Calculated properties

* α-cristobalite SiO₂(101) with a single-silanol density of 4.9 nm⁻², band of the N-C stretch of CH2 bonded to C and N (mixed with the C-C stretch of CH3 bonded to C; the lower in wavenumber of 2 such; one mode per cell) at the reacting site after the step O-H* + Hf(NEtMe)4 → O-Hf(NEtMe)3* + HNEtMe, cell area 1.6 nm²: r2SCAN+rVV10 (remark: not checked against measurements; the product may have lower forms) I_IR per cell (E ⊥ surface) 12 km/mol